Simulation summary

Li2 S1 Se1 (P6₃mc, hexagonal) | PET-OMat-S (machine-learned potential) | compression modulus: 34 GPa
Hf2 O16 Si4 Sn1 Zr1 (P4̄m2, tetragonal) | GGA-PBEsol | compression modulus: 222 GPa
PtPdCo2Si2Ge2 (Pm) | MACE-MPA-0 (machine-learned potential) | compression modulus: 161 GPa
Ge1 In2 O7 Si1 (Cm, monoclinic) | GGA-PBEsol | compression modulus: 133 GPa
C1 Hf3 N3 Zr1 (R3m, rhombohedral) | PET-OMAD-S (machine-learned potential) | compression modulus: 250 GPa
Ge5 N8 Si1 (I4̄, tetragonal) | PET-OMat-S+D3(BJ) (machine-learned potential) | compression modulus: 200 GPa
Fe1 Ni1 S4 (P2/m, monoclinic) | MACE-MPA-0 (machine-learned potential) | compression modulus: 125 GPa
Ge1 N8 Si3 Zr2 (Pm, monoclinic) | MACE-MPA-0 (machine-learned potential) | compression modulus: 113 GPa